Within r2SCAN, MgRhGa2 [Cmcm] is found to have an optical reflectivity R at 450 nm of 50 %, an optical reflectivity R at 550 nm of 47 %, an optical reflectivity R at 633 nm of 48 % and an optical reflectivity R at 650 nm of 49 %.
NbTe2I2 [C2/m] was studied in r2SCAN+rVV10, where its atomic volume equals 33.1 Å^3/atom.
GdOsIrSi2 [I-4m2] was studied in r2SCAN, where its mean atoms-in-molecules (AIM) charge on Gd equals 1.68 e, its mean atoms-in-molecules (AIM) charge on Os equals -1.50 e, its mean atoms-in-molecules (AIM) charge on Ir equals -1.68 e and its mean atoms-in-molecules (AIM) charge on Si equals 0.75 e.
Within r2SCAN+U+rVV10, NaTl2MnCl5 [Cmc21] is found to have a mean Bader atomic volume of sodium of 9.5 Å³, a mean Bader atomic volume of thallium of 30.6 Å³, a mean Bader atomic volume of manganese of 11.8 Å³ and a mean Bader atomic volume of chlorine of 31.0 Å³.